hexagonal Cu3Ga(30-31) surface [P6_3/mmc, #194] by r²SCAN => work function 4.68 eV
RhSn [P-62m], (20-21) surface by GGA-PBEsol => work function 4.61 eV
trigonal Mo5Ru(01-14) surface [P-3m1, #164] by r2SCAN+rVV10 => work function 4.28 eV
Mo2GeSi [P-6m2], (11-20) surface by r²SCAN => work function 4.67 eV
double perovskite Sr2VMoO6(211) surface by r²SCAN => work function 3.61 eV
rhombohedral Ca2MgPd3(21-31) surface [R-3m, #166] by r²SCAN => work function 3.07 eV
hexagonal Sc2GeN(21-30) surface [P6_3/mmc, #194] by r²SCAN => work function 2.90 eV
rhombohedral ScTi4B6C2(10-17) surface [R-3m, #166] by r²SCAN => work function 4.17 eV
monoclinic Sr4LaPt2(311) surface [C2/c, #15] by r²SCAN => work function 2.47 eV
monoclinic NaAu4Ga2(20-1) surface [P2_1/c, #14] by r2SCAN+rVV10 => work function 4.20 eV
orthorhombic Sr2CaGa8(107) surface [Immm, #71] by r²SCAN => work function 3.71 eV
Ba2Pd [P4/mmm], (110) surface by GGA-PBEsol => work function 2.53 eV
rhombohedral MgHfAgB3(0001) surface [R-3m, #166] by r²SCAN => work function 3.90 eV
tetragonal SrCu4Sn2(101) surface [I4/mcm, #140] by r²SCAN => work function 3.86 eV
trigonal K2H(01-13) surface [P-3m1, #164] by r²SCAN => work function 2.19 eV
cubic LiPtAl2(331) surface [Fm-3m, #225] by GGA-PBEsol => work function 3.77 eV